crystal & space group & case & functional & average nearest-neighbour interatomic distance [Å] & thickness t measured between outermost atomic centres [Å] & mean layer spacing [Å] \\
\hline
Hf$_3$S$_5$Se & P31m & atomically thin sheet, 2 layers thick & PBE+D3(BJ) & 2.556 & 8.966 & 5.873 \\